Computed values

Calculations on Zn₂CdS₂Se(100) in I4̄m2 (slab thickness = 4.0 Å) with PBEsol+D3(BJ) yield an electron affinity (EA) of 3.60 eV.

Calculations on a freestanding sheet of Y₂Se₃ in R3̄m (3-layer stack) with DFT-LDA yield an ionization potential (IP) of 6.65 eV.

With GGA-PBE, we obtain for a (001) slab of NiFe₂O₃ (around 13 Å in thickness) a density of electronic states g(E) within roughly 0.2 eV on either side of the Fermi level of 0.765 states/eV per atom, a spin polarization P close to the Fermi level of -88.22 % and a highest spin magnetic moment among all atomic sites of 3.673 μ_B.

With GGA-PBE, we obtain for SnMg₂Li(010) in Cm (slab thickness = 8.3 Å) (remark: doubtful: it includes the strain energy of another functional's geometry) a specific surface energy of 0.43 J/m².

Calculations on the point defect Al_Cd⁰ in ordered Mg₀.₅Cd₀.₅Sc₂Al in R3̄m (supercell of 32 atoms) with GGA-PBE yield a density of electronic states g(E) within roughly 0.4 eV on either side of the Fermi level of 0.646 states/eV per atom.

Calculations on the point defect V_In⁰ in InLi in Pm3̄m (supercell of 32 atoms, under indium-rich conditions) with DFT-LDA yield an E_form of 0.96 eV.

Calculations on the point defect Pb_In in ordered Sc₀.₂₅In₀.₂₅Al₀.₅N in I4̄ (-1% biaxial strain in the (001) plane, 1/4 doping) with GGA-PBE (remark: doubtful: it includes the strain energy of another functional's geometry) yield a substitutional energy of 2.40 eV.

With GGA-PBE, we obtain for the point defect Bi_Tl⁰ in Bi₂Tl in P6/mmm (supercell of 36 atoms) a mean radial displacement of the defect's first coordination shell (positive outward) of -0.016 Å and a maximum host-atom displacement Δr_max of 0.030 Å.